## hexagonal V2MoS6 (space group P6_3/mmc)
r2SCAN+rVV10 results
density: 4.04 g/cm³
energy above competing phases: 9 meV/atom
cohesive energy: 4.84 eV/atom
states at Fermi level: 0.10 per eV per atom

## monoclinic Ga2ZrO5 (space group P2/c)
DFT-r2SCAN results
density: 6.15 g/cm³
energy above competing phases: 47 meV/atom
cohesive energy: 5.86 eV/atom

## monoclinic ordered Hg0.4Zn0.6O (space group P2_1)
r2SCAN+rVV10 results
density: 8.35 g/cm³
energy above competing phases: 76 meV/atom
cohesive energy: 3.18 eV/atom

## tetragonal Ni2Pd11Sn3 (space group P4/mmm)
DFT-PBEsol results
density: 11.44 g/cm³
energy above competing phases: 43 meV/atom
states at Fermi level: 0.84 per eV per atom

## orthorhombic Mg2Zn2SiN4 (space group Pbca)
DFT-r2SCAN results
density: 3.98 g/cm³
energy above competing phases: 126 meV/atom
cohesive energy: 4.03 eV/atom

## GdNbSiN4 (space group Pnma)
DFT-r2SCAN results
density: 6.12 g/cm³
energy above competing phases: 105 meV/atom
cohesive energy: 6.22 eV/atom

## triclinic AgCuSF6 (space group P1)
r2SCAN+rVV10 results
density: 4.02 g/cm³
energy above competing phases: 111 meV/atom
cohesive energy: 3.29 eV/atom

## 9R-BaRuO3 (space group R-3m)
DFT-r2SCAN results
density: 6.89 g/cm³
energy above competing phases: -25 meV/atom
cohesive energy: 5.41 eV/atom
states at Fermi level: 0.19 per eV per atom

## YRhGaSb3 (space group P3m1)
r2SCAN+rVV10 results
density: 7.10 g/cm³
energy above competing phases: 91 meV/atom
cohesive energy: 4.28 eV/atom
states at Fermi level: 0.21 per eV per atom

## tetragonal Sc4MnRuIn2 (space group P4/mmm)
DFT-r2SCAN results
density: 5.82 g/cm³
energy above competing phases: 115 meV/atom
cohesive energy: 4.20 eV/atom
states at Fermi level: 0.58 per eV per atom

## monoclinic CuIn2Si2N5 (space group P2_1)
r2SCAN+rVV10 results
density: 5.99 g/cm³
energy above competing phases: 71 meV/atom
cohesive energy: 4.92 eV/atom

## triclinic ordered BiSb1.5P1.5 (space group P-1)
r2SCAN+rVV10 results
density: 6.43 g/cm³
energy above competing phases: 26 meV/atom
cohesive energy: 3.00 eV/atom
states at Fermi level: 0.05 per eV per atom

## monoclinic Ni5Fe6SiO16 (space group P2/m)
DFT-r2SCAN results
density: 5.43 g/cm³
energy above competing phases: 14 meV/atom
cohesive energy: 5.28 eV/atom

## tetragonal LaHfSbO5 (space group P4/mmm)
r2SCAN+rVV10 results
density: 6.28 g/cm³
energy above competing phases: 109 meV/atom
cohesive energy: 6.53 eV/atom

## monoclinic CuAlSn2O6 (space group Pc)
r2SCAN+rVV10 results
density: 5.94 g/cm³
energy above competing phases: 93 meV/atom
cohesive energy: 5.20 eV/atom
states at Fermi level: 0.07 per eV per atom

## trigonal Mn2TcO6 (space group P-31m)
DFT-r2SCAN results
density: 5.84 g/cm³
energy above competing phases: -4 meV/atom
cohesive energy: 5.21 eV/atom

## trigonal Zn3SeS2 (space group P3_1)
r2SCAN+rVV10 results
density: 4.61 g/cm³
energy above competing phases: 6 meV/atom
cohesive energy: 3.22 eV/atom

## orthorhombic NiGaF5 (space group C222_1)
r2SCAN+U results
density: 4.81 g/cm³
energy above competing phases: 31 meV/atom

## La2Zn2BN3 (space group Pmmn)
DFT-r2SCAN results
density: 6.41 g/cm³
energy above competing phases: 237 meV/atom
cohesive energy: 4.88 eV/atom
states at Fermi level: 0.14 per eV per atom

## monoclinic NiNb2N4 (space group P2/c)
DFT-r2SCAN results
density: 6.08 g/cm³
cohesive energy: 5.96 eV/atom

## CuGaO (space group C2/m)
DFT-r2SCAN results
density: 7.22 g/cm³
energy above competing phases: 79 meV/atom
cohesive energy: 4.32 eV/atom
states at Fermi level: 0.12 per eV per atom

## orthorhombic SrSc2SiO6 (space group Pnma)
DFT-r2SCAN results
density: 3.73 g/cm³
cohesive energy: 6.64 eV/atom

## tetragonal strontium diiodide (SrI2) (space group P4_2/nmc)
DFT-r2SCAN results
density: 4.35 g/cm³
cohesive energy: 3.34 eV/atom
lab value: SrI2 (Pbca): density 4549 kg/m³, or 4.549 g/cm³ (298 K), cohesive energy 3.23 eV per atom (heats of formation)

## monoclinic Cu3PdSbSe5 (space group P2_1)
r2SCAN+rVV10 results
density: 6.33 g/cm³
energy above competing phases: 11 meV/atom
cohesive energy: 3.57 eV/atom
states at Fermi level: 0.49 per eV per atom

## rhombohedral Hf2TaC2N (space group R-3m)
DFT-r2SCAN results
density: 13.61 g/cm³
energy above competing phases: 67 meV/atom
cohesive energy: 8.03 eV/atom
states at Fermi level: 0.33 per eV per atom

## tetragonal scandium tellurate (Sc2TeO6) (space group P4_2/mnm), spin-unpolarized
r2SCAN+rVV10 results
density: 4.94 g/cm³
cohesive energy: 5.87 eV/atom

## orthorhombic silicon monoselenide (SiSe) (space group Pnma)
r2SCAN+rVV10 results
density: 4.06 g/cm³
energy above competing phases: 404 meV/atom
cohesive energy: 3.73 eV/atom

## YAg2ScO4 (space group P2/c)
DFT-r2SCAN results
density: 5.68 g/cm³
energy above competing phases: 16 meV/atom
cohesive energy: 5.63 eV/atom

## monoclinic CoNbF6 (space group C2/c)
r2SCAN+U results
density: 4.20 g/cm³
energy above competing phases: 44 meV/atom

## triclinic TiNbF6 (space group P-1)
r2SCAN+U results
density: 3.27 g/cm³
energy above competing phases: 70 meV/atom

## triclinic FeMoO3 (space group P-1)
r2SCAN+U results
density: 5.85 g/cm³
energy above competing phases: 76 meV/atom

## trigonal vanadium difluoride (VF2) (space group P-3m1)
r2SCAN+rVV10 results
density: 4.09 g/cm³
cohesive energy: 5.19 eV/atom
lab value: VF2 (tetragonal, P42/mnm): density 3960 kg/m³, or 3.96 g/cm³